DFT results

Formula & Case & Functional & Remark & Result \\
\hline
splitting of the silicon model compound SiF3-SiH(SiH3)2 at the Si-Si bond by the HF2⁻ anion in water & 3 extra explicit H2O, [etchant] = 1 M, associative pathway & ωB97M-V/SMD//B3LYP-D4 & this method missed its lab check & reactant-complex free energy at 25 °C, referenced to the free reactants 20.5 kJ mol⁻¹; relative Gibbs energy of intermediate 1 (adduct, 25 °C, separated reactants = 0) -23.7 kJ mol⁻¹; ΔG(separated reactants → TS2) for Si–F bond formation with transfer of H at 25 °C 0.6 kJ mol⁻¹; Gibbs free energy change from the separated reactants to the second intermediate, an adduct, at 25 °C -15.4 kJ mol⁻¹; Gibbs energy of the third transition state relative to the separated reactants (Si-Si breaks and 2 H transfers, 25 °C) 20.8 kJ/mol; ΔG of the product complex vs. separated reactants (25 °C) -147.4 kJ mol⁻¹ \\
hexacoordinate site on the (100) face of ScF3 & reaction Sc(OCH3)* + F* + Si(CH3)3(OCH3)(g) → Sc(OCH3)2* + SiF(CH3)3(g) at a top Sc atom (originally bonded to 6 F), 1.62 nm^2 surface supercell & HSE06-D3(BJ)//r²SCAN+rVV10 & not checked against measurements & reaction energy of ligand uptake -0.04 eV \\